DFT results

orthorhombic NbIrZn (Cmcm) was studied in r2SCAN, where its mean interband ε2 from 800 to 2500 nm equals 27.
Within r2SCAN, orthorhombic FrLiAmO3 (Cmcm) is found to have an electrons per atom (filled shells, Am 6d) of 1.4, a band centre from the Fermi level (filled shells, Am 6d) of -3.98 eV, an electrons per atom (filled shells, Am 5f) of 6.0, a band centre from the Fermi level (filled shells, Am 5f) of -1.54 eV, an electrons per atom (filled shells, O 2p) of 4.9 and a band centre from the Fermi level (filled shells, O 2p) of -3.26 eV.
Experimentally, Ca2Nb2O7 (P21) has a refractive index of 2.16 (single crystal, middle principal value). Ca2Nb2O7 (P21) was studied in r2SCAN shifted to the HSE06 gap, where its refractive index at long wavelengths equals 2.09, its electronic permittivity equals 4.36, its refractive index at 589 nm equals 2.14, its birefringence at long wavelengths equals 0.061, its birefringence at 589 nm equals 0.066 and its Abbe number equals 28.
ferroelectric tin hypothiodiphosphate was studied in r2SCAN shifted to the HSE06 gap, where its onset of direct absorption at 1 per μm equals 3.00 eV, its calculated onset above band gap equals 0.18 eV, its onset of direct absorption at 10 per μm equals 3.23 eV, its direct absorption at 589 nm equals 0.00 per μm and its efficiency of an ideal solar cell 0.5 μm thick by direct absorption equals 4.6 %.